First-principles data

With r²SCAN+rVV10, we obtain for a free-standing (100) film of 6 cation layers cut from polar orthorhombic (Pca21) Hf0.5Zr0.5O2 (polar axis c, Hf and Zr in alternate planes, 1×2 cell, bare, doped with 1 N for O and 1 F for O per 51 Å² cell, dopants in the middle layers) (remark: not checked against measurements; the doped film is only metastable; the k-mesh can miss a band edge) an IE at the face with the higher vacuum level in the undoped film of 7.40 eV, an IP (face with the lower vacuum level prior to doping) of 7.65 eV, an E$_A$ at the face with the higher vacuum level prior to doping of 3.42 eV, an electron affinity on the side that had the lower vacuum level in the undoped film of 3.66 eV and a calculated bandgap (counting any surface states) of 3.98 eV.
Calculations on a free-standing (110) film of 6 cation layers cut from tetragonal (P42/nmc) ZrO2 (indexed on a 3.6 × 3.6 × 5.2 Å cell, with 1 × (3 O replaced by 2 N) on each face per 26 Å² cell) with one-shot HSE06 on r²SCAN+rVV10 orbitals and geometries (remark: not checked against measurements; it may have no barrier to the lower form; only metastable; the k-mesh can miss a band edge) yield an energy from the valence band maximum to the vacuum level (average of both surfaces) of 7.37 eV, an E$_{vac}$ − E$_{CBM}$ averaged over both faces of 3.27 eV and a calculated bandgap (counting any surface states) of 4.09 eV.
Calculations on a freestanding HfO$_2$ membrane with (-111) faces and 3 cation layers, derived from the monoclinic P21/c polymorph (4 H$_2$O(ads) per side per cell, cell area 44 Å²) with r²SCAN+rVV10 (remark: not checked against measurements; some molecules are loosely bound and turn easily; sensitive to the arrangement of H; the k-mesh can miss a band edge) yield an energy from the valence band maximum to the vacuum level (average of both surfaces) of 5.56 eV and an E$_{vac}$ − E$_{CBM}$ averaged over both faces of 0.71 eV.